Computed values

PBEsol gives Ba3Y4O9 [R3] a net spin moment of 0.0 μ_B/atom.

r2SCAN predicts that SnGe3B12 [Ima2] has a net spin moment of 0.0 μ_B/atom.

HSE06 gives Si6As8Se3 [P31m] (carriers: electrons) a HSE06 conduction-band effective mass in the light-mass direction of 0.27 m₀, a largest principal electron effective mass (HSE06) of 0.96 m₀, an assured m*_DOS,e (HSE06) of 1.80 m₀, an n-type Fermi surface complexity factor Nv*K* from HSE06 of 11.6, an assured electron complexity factor (HSE06) of 11.6 and a minimum same-k energy spacing from the lowest conduction band to the next near the conduction band minimum in HSE06 of 0.02 eV.

r2SCAN predicts that CaTa6O12 [Imm2] has a bulk modulus K of 189 GPa.

r2SCAN+U+rVV10 predicts that V2O5 (vanadia) [Pnma] has a calculated band gap of 1.8 eV. In the lab, V2O5 (Pmmn) shows a band gap of 2.23 eV.

r2SCAN predicts that TaNbGeSi3 [P4mm] has a net spin moment of 0.0 μ_B/atom.

r2SCAN+rVV10 gives MgBe3Te4 [Pmn2_1] a crystal density of 4.66 g/cm3, an energy above the lowest-energy combination of other phases of 42 meV atom⁻¹ and an atomization energy per atom of 3.48 eV/atom.

HSE06+D3 predicts that AgAlGeTe4 [I-4] has a calculated direct gap Eg^dir of 1.88 eV, a crystal density of 5.81 g/cm3 and an energy above the lowest-energy combination of other phases of 2 meV atom⁻¹.

rev-vdW-DF2 predicts that Y2NBrF [P-3m1] has a crystal density of 5.35 g/cm3, an energy above the lowest-energy combination of other phases of 40 meV atom⁻¹ and a Fermi-level density of states of 0.28 per eV per atom.

r2SCAN+U predicts that Bi2MnTiO6 [P21] (remark: with spin-orbit coupling) has an energy above the lowest-energy combination of other phases of 34 meV atom⁻¹.

r2SCAN gives NiCu3Zn2 [P4/mmm] a heat of formation of -0.1 eV/atom.

r2SCAN+U gives garnet-type Li3Lu3Mo2O12 an atomic volume of 11 Å³/atom.

r2SCAN gives LaMn2NTe2 [Imm2] a heat of formation of -1.1 eV/atom.

HSE06 predicts that Cu2HgGeSeS3 [Cm] has a calculated band gap of 1.0 eV.

PBEsol gives tetragonal tin monophosphide a bulk modulus K of 68 GPa.

r2SCAN gives the Ti5Pb3(201) surface [Cmcm] a surface energy γ of 1.1 J m⁻².